{"formula": "TiNb2Mo5", "sg": "I4/mmm", "xc": "PET-MAD-S 1.6 (machine-learned potential)", "Voigt–Reuss–Hill shear modulus [GPa]": 63.48, "E_VRH [GPa]": 168.0, "stiffness matrix element C11 [GPa]": 271.6, "stiffness matrix element C12 [GPa]": 102.5, "stiffness matrix element C13 [GPa]": 103.2, "stiffness matrix element C33 [GPa]": 265.0}
{"formula": "Ge1 S1 Se1", "sg": "#14", "xc": "SevenNet-l3i5+D3(BJ) (machine-learned potential)", "Voigt–Reuss–Hill shear modulus [GPa]": 8.89, "E_VRH [GPa]": 22.54, "highest zone-center phonon frequency of the computed cell [cm^-1]": 392.3, "VRH Poisson's ratio": 0.268}
{"formula": "Br1 Po1 Sb1", "sg": "#156", "xc": "PET-MAD-S 1.6+D3(BJ) (machine-learned potential)", "Voigt–Reuss–Hill shear modulus [GPa]": 13.38, "E_VRH [GPa]": 34.75, "stiffness matrix element C11 [GPa]": 49.99, "stiffness matrix element C12 [GPa]": 16.61, "stiffness matrix element C13 [GPa]": 21.46, "stiffness matrix element C33 [GPa]": 39.76}
{"formula": "Co3 Cu2 Ni1", "sg": "#6", "xc": "MACE-MPA-0 (machine-learned potential)", "Voigt–Reuss–Hill shear modulus [GPa]": 85.82, "E_VRH [GPa]": 221.0, "VRH Poisson's ratio": 0.287, "polycrystalline longitudinal sound velocity [km s⁻¹]": 5.685, "transverse sound velocity vt of the polycrystalline aggregate [km s⁻¹]": 3.105, "Debye temperature from elastic wave velocities [K]": 459.8}
{"formula": "MgPdAu6", "sg": "Fmmm", "xc": "PET-OMAD-S (machine-learned potential)", "Voigt–Reuss–Hill shear modulus [GPa]": 35.01, "E_VRH [GPa]": 97.55, "VRH Poisson's ratio": 0.393, "polycrystalline longitudinal sound velocity [km s⁻¹]": 3.474, "transverse sound velocity vt of the polycrystalline aggregate [km s⁻¹]": 1.458, "Debye temperature from elastic wave velocities [K]": 192.7}
{"formula": "BaMg2N2O8", "sg": "P-3", "xc": "MACE-MPA-0+D3(BJ) (machine-learned potential)", "Voigt–Reuss–Hill shear modulus [GPa]": 23.08, "E_VRH [GPa]": 60.78, "stiffness matrix element C11 [GPa]": 115.4, "stiffness matrix element C12 [GPa]": 49.91, "stiffness matrix element C13 [GPa]": 26.44, "stiffness matrix element C33 [GPa]": 77.97}
{"formula": "As2 Ga1 In3 Sb2", "sg": "#38", "xc": "PET-MAD-S 1.6 (machine-learned potential)", "Voigt–Reuss–Hill shear modulus [GPa]": 16.83, "E_VRH [GPa]": 45.07, "highest zone-center phonon frequency of the computed cell [cm^-1]": 232.4, "E_mix (ref. In3GaAs4 and In3GaSb4, both Amm2) [meV per atom]": 3.590, "VRH Poisson's ratio": 0.339, "empirical-model Hv [GPa]": 2.541}
{"formula": "Se3 Sr8 Te3", "sg": "#12", "xc": "PET-OMAD-S (machine-learned potential)", "Voigt–Reuss–Hill shear modulus [GPa]": 16.81, "E_VRH [GPa]": 41.60, "highest zone-center phonon frequency of the computed cell [cm^-1]": 162.5, "E_mix (ref. Sr4Te3 and Sr4Se3, both R-3m) [meV per atom]": 17.55, "VRH Poisson's ratio": 0.237, "polycrystalline longitudinal sound velocity [km s⁻¹]": 3.385}
{"formula": "Au1 Cu1 Pt1 Ti1", "sg": "#119", "xc": "EAM (force field)", "Voigt–Reuss–Hill shear modulus [GPa]": 42.23, "E_VRH [GPa]": 117.0, "stiffness matrix element C11 [GPa]": 197.2, "stiffness matrix element C12 [GPa]": 159.9, "stiffness matrix element C13 [GPa]": 153.0, "stiffness matrix element C33 [GPa]": 200.1}
{"formula": "Ga5 Sb3 Se3", "sg": "#25", "xc": "PET-OMAD-S (machine-learned potential)", "Voigt–Reuss–Hill shear modulus [GPa]": 18.01, "E_VRH [GPa]": 45.57, "highest zone-center phonon frequency of the computed cell [cm^-1]": 269.1, "VRH Poisson's ratio": 0.265, "polycrystalline longitudinal sound velocity [km s⁻¹]": 3.296, "transverse sound velocity vt of the polycrystalline aggregate [km s⁻¹]": 1.863}
{"formula": "Co1 Ni2", "sg": "#164", "xc": "PET-OMat-S (machine-learned potential)", "Voigt–Reuss–Hill shear modulus [GPa]": 98.07, "E_VRH [GPa]": 251.8, "stiffness matrix element C11 [GPa]": 357.1, "stiffness matrix element C12 [GPa]": 130.3, "stiffness matrix element C13 [GPa]": 98.95, "stiffness matrix element C33 [GPa]": 379.4}
{"formula": "Cs2AuCdO", "sg": "P21/m", "xc": "SevenNet-0 (machine-learned potential)", "remark": "doubtful: it relaxed to a cell whose proportions differ from the given one's by over 8%", "Voigt–Reuss–Hill shear modulus [GPa]": 6.69, "E_VRH [GPa]": 17.71, "VRH Poisson's ratio": 0.324, "polycrystalline longitudinal sound velocity [km s⁻¹]": 2.059, "transverse sound velocity vt of the polycrystalline aggregate [km s⁻¹]": 1.050, "Debye temperature from elastic wave velocities [K]": 109.9}
{"formula": "Co5 Ga4 Ge1", "sg": "#123", "xc": "MACE-MPA-0 (machine-learned potential)", "Voigt–Reuss–Hill shear modulus [GPa]": 66.12, "E_VRH [GPa]": 176.6, "stiffness matrix element C11 [GPa]": 233.1, "stiffness matrix element C12 [GPa]": 154.1, "stiffness matrix element C13 [GPa]": 150.1, "stiffness matrix element C33 [GPa]": 233.6}
{"formula": "Sc3AlN4", "sg": "P-43m", "xc": "PBEsol", "Voigt–Reuss–Hill shear modulus [GPa]": 49.26, "E_VRH [GPa]": 133.9, "E_mix (ref. AlN and ScN, both F-43m) [meV per atom]": 71.19, "VRH Poisson's ratio": 0.359, "polycrystalline longitudinal sound velocity [km s⁻¹]": 8.084, "transverse sound velocity vt of the polycrystalline aggregate [km s⁻¹]": 3.794}
{"formula": "Ba1 Ca3 Co2 N2 Na2", "sg": "#69", "xc": "SevenNet-0 (machine-learned potential)", "Voigt–Reuss–Hill shear modulus [GPa]": 22.07, "E_VRH [GPa]": 57.35, "highest zone-center phonon frequency of the computed cell [cm^-1]": 768.4, "E_mix (ref. Ba2CoNaN and Ca2CoNaN, both P4/mmm) [meV per atom]": 25.61, "VRH Poisson's ratio": 0.299, "polycrystalline longitudinal sound velocity [km s⁻¹]": 4.716}
{"formula": "Ag2 Cu1 Mg1", "sg": "#119", "xc": "EAM (force field)", "Voigt–Reuss–Hill shear modulus [GPa]": 24.67, "E_VRH [GPa]": 68.40, "stiffness matrix element C11 [GPa]": 112.2, "stiffness matrix element C12 [GPa]": 97.12, "stiffness matrix element C13 [GPa]": 90.67, "stiffness matrix element C33 [GPa]": 119.7}
{"formula": "Fe2 Ge1 Si1", "sg": "#123", "xc": "PBEsol", "Voigt–Reuss–Hill shear modulus [GPa]": 81.55, "E_VRH [GPa]": 218.9, "E_mix (ref. FeSi and FeGe, both Pm-3m) [meV per atom]": 35.58, "VRH Poisson's ratio": 0.342, "polycrystalline longitudinal sound velocity [km s⁻¹]": 6.526, "transverse sound velocity vt of the polycrystalline aggregate [km s⁻¹]": 3.198}
{"formula": "Rh2PdZn3", "sg": "P4/mmm", "xc": "PET-MAD-S 1.6 (machine-learned potential)", "Voigt–Reuss–Hill shear modulus [GPa]": 67.05, "E_VRH [GPa]": 176.1, "stiffness matrix element C11 [GPa]": 210.1, "stiffness matrix element C12 [GPa]": 135.7, "stiffness matrix element C13 [GPa]": 125.4, "stiffness matrix element C33 [GPa]": 222.2}
{"formula": "Cd1 S5 Se1 Zn5", "sg": "#3", "xc": "HSE06", "Voigt–Reuss–Hill shear modulus [GPa]": 30.16, "E_VRH [GPa]": 79.06, "E_mix (ref. Zn6S5Se and Cd6S5Se, both C222) [meV per atom]": 8.665, "VRH Poisson's ratio": 0.311, "polycrystalline longitudinal sound velocity [km s⁻¹]": 4.995, "transverse sound velocity vt of the polycrystalline aggregate [km s⁻¹]": 2.617}
{"formula": "Cu4 Pt1", "sg": "#87", "xc": "MEAM (force field)", "Voigt–Reuss–Hill shear modulus [GPa]": 44.52, "E_VRH [GPa]": 122.0, "stiffness matrix element C11 [GPa]": 205.0, "stiffness matrix element C12 [GPa]": 122.8, "stiffness matrix element C13 [GPa]": 142.0, "stiffness matrix element C33 [GPa]": 181.7}
{"formula": "Nb4 Se8 Sn1", "sg": "#216", "xc": "PET-OMAD-S (machine-learned potential)", "Voigt–Reuss–Hill shear modulus [GPa]": 18.57, "E_VRH [GPa]": 50.71, "stiffness matrix element C11 [GPa]": 86.50, "stiffness matrix element C12 [GPa]": 50.81, "stiffness matrix element C44 [GPa]": 19.07, "VRH Poisson's ratio": 0.365}
{"formula": "CoNi2Cu2", "sg": "P-3m1", "xc": "EAM (force field)", "Voigt–Reuss–Hill shear modulus [GPa]": 65.04, "E_VRH [GPa]": 170.1, "stiffness matrix element C11 [GPa]": 258.4, "stiffness matrix element C12 [GPa]": 116.8, "stiffness matrix element C13 [GPa]": 75.47, "stiffness matrix element C33 [GPa]": 276.6}
{"formula": "As1 Fr1 Li2", "sg": "#59", "xc": "PET-MAD-S 1.6 (machine-learned potential)", "Voigt–Reuss–Hill shear modulus [GPa]": 9.57, "E_VRH [GPa]": 24.65, "VRH Poisson's ratio": 0.287, "polycrystalline longitudinal sound velocity [km s⁻¹]": 2.612, "transverse sound velocity vt of the polycrystalline aggregate [km s⁻¹]": 1.428, "Debye temperature from elastic wave velocities [K]": 156.9}
{"formula": "Fe4CoGa", "sg": "Cm", "xc": "MACE-MPA-0 (machine-learned potential)", "Voigt–Reuss–Hill shear modulus [GPa]": 80.51, "E_VRH [GPa]": 211.0, "highest zone-center phonon frequency of the computed cell [cm^-1]": 280.4, "VRH Poisson's ratio": 0.310, "polycrystalline longitudinal sound velocity [km s⁻¹]": 6.019, "transverse sound velocity vt of the polycrystalline aggregate [km s⁻¹]": 3.157}